Calculated properties

Task: estimate the DFT-LDA result for Zn2Cd2SeS2Te (Cm, monoclinic) (remark: doubtful: it includes the strain energy of another functional's geometry).
Answer: ΔE_mix vs. Cm Zn4SeS2Te and Cm Cd4SeS2Te 1.534 meV per atom